First-principles data

At the DFT (r2SCAN) level, RhNi2Ge (Fmmm, No. 69) shows a formation energy of -0.3 eV per atom.
At the r2SCAN+rVV10 level, C8H18O4S4 (C2/c, No. 15) shows a formation energy of -0.3 eV per atom.
According to DFT (r2SCAN), SrP5 (P2_1, No. 4) has a formation energy of -0.5 eV per atom.
At the DFT (r2SCAN) level, RuMgLa2Ba (P4/mmm, No. 123) shows a formation energy of -0.2 eV per atom.
At the DFT (r2SCAN) level, SnRh2Mg (Fm-3m, No. 225) shows a formation energy of -0.7 eV per atom.
According to DFT (r2SCAN), Sc2HfPd5 (Pbam) has a formation energy of -0.8 eV per atom.
According to r2SCAN+rVV10, CePb2S4 (Pbam, No. 55) has a formation energy of -1.2 eV per atom.
At the DFT (r2SCAN) level, TiCoSn (Pnma) shows a formation energy of -0.2 eV per atom.
At the DFT (r2SCAN) level, In2BaSi2 (Cmcm, No. 63) shows a formation energy of -0.3 eV per atom.
According to DFT (r2SCAN), cubic NbNaO3 has a formation energy of -2.7 eV per atom. As measured, NbNaO3 (Pbcm) has a formation enthalpy of -1315.9 kJ/mol (298 K).
At the r2SCAN+rVV10 level, C8H14MgN4O8 (P2_1/c, No. 14) shows a formation energy of -0.8 eV per atom.
At the DFT (r2SCAN) level, Ti3MgEu4O12 (P-1, No. 2) shows a formation energy of -3.4 eV per atom.
According to r2SCAN+U+rVV10, CrNaRb2Cl6 (Fm-3m, No. 225) has a formation energy of -1.9 eV per atom.
At the DFT (r2SCAN) level, Sr3Si2 (P4/mbm, No. 127) shows a formation energy of -0.4 eV per atom.
According to DFT (r2SCAN), PdCu5S4 (Pmmn, No. 59) has a formation energy of -0.2 eV per atom.
At the DFT (r2SCAN) level, Ga2Zn4Sr (Cmmm, No. 65) shows a formation energy of -0.3 eV per atom.